DFT results

Task: estimate the r2SCAN+rVV10 result for Ni adatom on a free-standing graphene monolayer with one missing C atom (where the atom settles on the sheet) (remark: this method missed its lab check).
Answer: distance from the sheet's mid-plane 1.06 Å

Task: estimate the r2SCAN+rVV10 result for one Sb adatom on free-standing monolayer h-BN with a four-atom hole (one N and its three neighbours) whose 6 rim atoms each carry one H (at the first-order saddle point of the penetration path).
Answer: distance from the sheet's mid-plane 0.14 Å, Bader charge of Sb -0.02 e, Hirshfeld moment of Sb 0.63 μB, net spin moment 1 μB, shortest Sb-N distance 2.36 Å and deformation energy of the sheet 1.50 eV

Task: estimate the r2SCAN+rVV10 result for single Hf atom on freestanding pristine monolayer GaSe (at the first-order saddle point of the penetration path) (remark: the highest hop lies on one face, not in the crossing).
Answer: distance from the sheet's mid-plane 3.76 Å, Bader charge of Hf 1.00 e, Hirshfeld moment of Hf 1.96 μB, net spin moment 2 μB, shortest Hf-Se distance 2.58 Å and shortest Hf-Ga distance 2.96 Å

Q: What does r2SCAN+rVV10 give for Ga adatom on a free-standing graphene monolayer with one missing C atom (where the atom settles on the sheet) (remark: this method missed its lab check)?
A: The distance from the sheet's mid-plane is 1.06 Å.

Task: estimate the r2SCAN+rVV10 result for one Cd atom on substrate-free graphene with a complex of one C vacancy and 3 N substitutionals on its rim sites (where the atom settles on the sheet) (remark: this method missed its lab check).
Answer: distance from the sheet's mid-plane 1.85 Å

Task: estimate the r2SCAN+rVV10 result for single Rh atom on freestanding pristine monolayer 1T-HfS2 (at the first-order saddle point of the penetration path).
Answer: distance from the sheet's mid-plane 0.69 Å, Bader charge of Rh -0.08 e, Hirshfeld moment of Rh 0.69 μB, net spin moment 1 μB, shortest Rh-S distance 2.34 Å and shortest Rh-Hf distance 2.47 Å

Task: estimate the r2SCAN+rVV10 result for a lone Ru atom on free-standing graphene with a single C vacancy, strained by +2% biaxially (where the atom settles on the sheet) (remark: this method missed its lab check).
Answer: distance from the sheet's mid-plane 1.15 Å

Task: estimate the rev-vdW-DF2 result for lone vanadium atom on a free-standing one-layer 1H-NbS2 membrane with one vacant S column (two S atoms missing) (at the first-order saddle point of the penetration path).
Answer: distance from the sheet's mid-plane 0.59 Å, Bader charge of V 1.06 e, Hirshfeld moment of V 0.00 μB, net spin moment 0 μB, shortest V-S distance 2.18 Å and shortest V-Nb distance 2.41 Å

Task: estimate the r2SCAN+rVV10 result for single Pb atom on defective monolayer h-BN (divacancy, free-standing) (where the atom settles on the sheet) (remark: this method missed its lab check).
Answer: distance from the sheet's mid-plane 1.61 Å

Q: What does r2SCAN+rVV10 give for single K adatom on a free-standing pristine hexagonal SiO2 bilayer (at the first-order saddle point of the penetration path)?
A: The distance from the sheet's mid-plane is 1.61 Å, the Bader charge of K is 0.82 e, the Hirshfeld moment of K is 0.06 μB, the net spin moment is 1 μB, the shortest K-O distance is 2.66 Å and the shortest K-Si distance is 3.09 Å.

Task: estimate the r2SCAN+rVV10 result for one Sc atom on defect-free freestanding single-layer 1H-WS2 (where the atom settles on the sheet) (remark: this method missed its lab check).
Answer: distance from the sheet's mid-plane 3.32 Å

Q: What does r2SCAN+rVV10 give for Ti/1H-WSe2 free-standing monolayer with a four-Se vacancy cluster made of two adjacent empty columns (one Ti atom) (where the atom settles on the sheet) (remark: this method missed its lab check)?
A: The distance from the sheet's mid-plane is 1.72 Å.

Q: What does rev-vdW-DF2 give for lone tungsten atom on a free-standing one-layer 1H-TaS2 membrane with one vacant S column (two S atoms missing) (at the first-order saddle point of the penetration path)?
A: The distance from the sheet's mid-plane is 0.32 Å, the Bader charge of W is 0.21 e, the Hirshfeld moment of W is 0.00 μB, the net spin moment is 0 μB, the shortest W-S distance is 2.48 Å and the shortest W-Ta distance is 2.48 Å.

Task: estimate the r2SCAN+rVV10 result for one Nb atom on free-standing pristine monolayer 1T-TiS2 (at the transition state for passing through).
Answer: distance from the sheet's mid-plane 0.83 Å, Bader charge of Nb 1.41 e, Hirshfeld moment of Nb 0.00 μB, net spin moment 1 μB, shortest Nb-S distance 2.28 Å and shortest Nb-Ti distance 2.68 Å

Task: estimate the rev-vdW-DF2 result for lone cadmium atom on a free-standing one-layer 1H-TaS2 membrane with one vacant S column (two S atoms missing) (where the atom settles on the sheet) (remark: the same calculation in r2SCAN+rVV10 missed its lab check).
Answer: distance from the sheet's mid-plane 2.32 Å

Task: estimate the r2SCAN+rVV10 result for one Cr atom on ideal, vacancy-free freestanding monolayer graphene (at the first-order saddle point of the penetration path).
Answer: distance from the sheet's mid-plane 0.33 Å, Bader charge of Cr 1.33 e, Hirshfeld moment of Cr 2.46 μB, net spin moment 2 μB, shortest Cr-C distance 1.87 Å and deformation energy of the sheet 13.15 eV

Task: estimate the r2SCAN+rVV10 result for one Al atom on free-standing monolayer 1T-PtS2 with two S vacancies, one in each face and as close as they can be (at its deepest site) (remark: a lower state that displaces an atom of the sheet isn't counted).
Answer: distance from the sheet's mid-plane 0.68 Å, Bader charge of Al 2.33 e, Hirshfeld moment of Al 0.00 μB, net spin moment 1 μB, shortest Al-S distance 2.22 Å and shortest Al-Pt distance 2.29 Å

Q: What does r2SCAN+rVV10 give for Sn adatom on substrate-free graphene with a V2 (divacancy) defect (at the first-order saddle point of the penetration path) (remark: the highest hop lies on one face, not in the crossing)?
A: The distance from the sheet's mid-plane is 1.84 Å, the Bader charge of Sn is 1.02 e, the Hirshfeld moment of Sn is 0.00 μB, the net spin moment is 0 μB, the shortest Sn-C distance is 2.38 Å and the deformation energy of the sheet is 0.95 eV.

Task: estimate the rev-vdW-DF2 result for lone cesium atom on a free-standing one-layer 1H-TaS2 membrane with one vacant S column (two S atoms missing) (where the atom settles on the sheet) (remark: the same calculation in r2SCAN+rVV10 missed its lab check).
Answer: distance from the sheet's mid-plane 3.65 Å

Task: estimate the r2SCAN+rVV10 result for one Pd atom on free-standing monolayer 1H-MoS2 with two S vacancies, one in each face and as close as they can be, at 2% biaxial tension (where it lands) (remark: this method missed its lab check).
Answer: distance from the sheet's mid-plane 1.97 Å

Q: What does r2SCAN+rVV10 give for a single Ir atom on free-standing graphene with a mono-H-terminated divacancy (4 rim atoms, one H each) (at the global energy minimum) (remark: a lower state that displaces an atom of the sheet isn't counted)?
A: The distance from the sheet's mid-plane is 0.54 Å, the Bader charge of Ir is 0.49 e, the Hirshfeld moment of Ir is 0.00 μB, the net spin moment is 0 μB, the shortest Ir-H distance is 1.74 Å and the shortest Ir-C distance is 2.05 Å.

Task: estimate the r2SCAN+rVV10 result for one Na atom on ideal, vacancy-free freestanding monolayer graphene (where the atom settles on the sheet) (remark: this method missed its lab check).
Answer: distance from the sheet's mid-plane 2.20 Å

Task: estimate the r2SCAN+rVV10 result for single Ag atom on suspended pristine graphene, 2% biaxial tension applied (where the atom settles on the sheet) (remark: this method missed its lab check).
Answer: distance from the sheet's mid-plane 2.70 Å

Task: estimate the r2SCAN+rVV10 result for Nb/1H-MoS2 free-standing monolayer with a four-S vacancy cluster made of two adjacent empty columns (one Nb atom) (where the atom settles on the sheet) (remark: this method missed its lab check).
Answer: distance from the sheet's mid-plane 1.66 Å

Task: estimate the r2SCAN+rVV10 result for one Au atom on defect-free freestanding single-layer 1H-MoSe2 (where the atom settles on the sheet) (remark: this method missed its lab check).
Answer: distance from the sheet's mid-plane 3.71 Å

Q: What does r2SCAN+rVV10 give for one Pt atom on free-standing pristine graphene, at 6% biaxial tension (where it lands) (remark: this method missed its lab check)?
A: The distance from the sheet's mid-plane is 1.97 Å.

Q: What does r2SCAN+rVV10 give for lone potassium adatom on suspended monolayer 1H-MoS2 with a molybdenum monovacancy (at the first-order saddle point of the penetration path)?
A: The distance from the sheet's mid-plane is 1.60 Å, the Bader charge of K is 0.76 e, the Hirshfeld moment of K is 0.01 μB, the net spin moment is 1 μB, the shortest K-S distance is 2.62 Å and the shortest K-Mo distance is 3.69 Å.

Task: estimate the r2SCAN+rVV10 result for one Fe atom on free-standing monolayer h-BN with a single B vacancy whose 3 rim atoms are replaced by O (where it lands) (remark: this method missed its lab check).
Answer: distance from the sheet's mid-plane 1.83 Å

Task: estimate the r2SCAN+rVV10 result for one Mo atom on free-standing monolayer 1H-MoS2 with two neighbouring empty S columns (where it lands) (remark: this method missed its lab check).
Answer: distance from the sheet's mid-plane 1.55 Å

Task: estimate the r2SCAN+rVV10 result for one Cr atom on an unsupported 1H-MoS2 monolayer in which a single Mo is replaced with Nb (where the atom settles on the sheet) (remark: this method missed its lab check).
Answer: distance from the sheet's mid-plane 2.98 Å

Q: What does r2SCAN+rVV10 give for one Co atom on defect-free freestanding single-layer 1H-WS2 (where the atom settles on the sheet) (remark: this method missed its lab check)?
A: The distance from the sheet's mid-plane is 2.52 Å.

Task: estimate the r2SCAN+rVV10 result for single W atom on freestanding pristine monolayer 1T-HfSe2 (where the atom settles on the sheet) (remark: this method missed its lab check).
Answer: distance from the sheet's mid-plane 2.14 Å